## interstitial H in amorphous Ga-Zn oxide (Ga:Zn = 1:2), 156-atom sample no. 6
DFT (r2SCAN) results
remark: a learned potential made the glass; not checked against measurements
average energy across every O site relative to the most stable form found, +1 charge state: 0.76 eV
energy standard deviation across all O sites, charge +1: 0.33 eV

## oxygen vacancy in amorphous In–Zn–O (In:Zn = 2:1), 168-atom sample no. 6
DFT (r2SCAN) results
remark: a learned potential made the glass; not checked against measurements
average relative energy across all O sites, each only locally relaxed, with the most stable configuration found as zero, charge +2: 0.96 eV
std. dev. of the energy over all O sites, charge +2, locally relaxed structures: 0.52 eV

## hydrogen interstitial (H_i) in a-In-Ga-Zn-O with In:Ga:Zn = 5:1:6, 162-atom sample no. 2
DFT (r2SCAN) results
remark: a learned potential made the glass; not checked against measurements
average energy across every O site relative to the most stable form found, +1 charge state: 0.67 eV
energy standard deviation across all O sites, charge +1: 0.37 eV

## hydrogen interstitial (H_i) in a-In-Ga-Zn-O with In:Ga:Zn = 3:2:1, 174-atom sample no. 1
DFT (r2SCAN) results
remark: a learned potential made the glass; not checked against measurements
average energy across every O site relative to the most stable form found, +1 charge state: 0.81 eV
energy standard deviation across all O sites, charge +1: 0.41 eV

## hydrogen interstitial (H_i) in a-In-Ga-Zn-O with In:Ga:Zn = 2:2:1, 168-atom sample no. 8
DFT (r2SCAN) results
remark: a learned potential made the glass; not checked against measurements
average energy across every O site relative to the most stable form found, +1 charge state: 0.80 eV
energy standard deviation across all O sites, charge +1: 0.38 eV

## low-density amorphous InGaZnO4 (5.53 g/cm³) with an O vacancy, 168-atom sample no. 6
DFT (r2SCAN) results
remark: a learned potential made the glass; not checked against measurements
average relative energy across all O sites, each only locally relaxed, with the most stable configuration found as zero, charge +2: 1.81 eV
std. dev. of the energy over all O sites, charge +2, locally relaxed structures: 0.75 eV

## interstitial H in amorphous In-Zn oxide (In:Zn = 1:5), 150-atom sample no. 5
DFT (r2SCAN) results
remark: a learned potential made the glass; not checked against measurements
average energy across every O site relative to the most stable form found, +1 charge state: 0.64 eV
energy standard deviation across all O sites, charge +1: 0.30 eV

## oxygen vacancy in amorphous In–Ga–Zn–O (In:Ga:Zn = 2:1:3), 162-atom sample no. 4
DFT (r2SCAN) results
remark: a learned potential made the glass; not checked against measurements
average relative energy across all O sites, each only locally relaxed, with the most stable configuration found as zero, charge +2: 1.71 eV
std. dev. of the energy over all O sites, charge +2, locally relaxed structures: 0.62 eV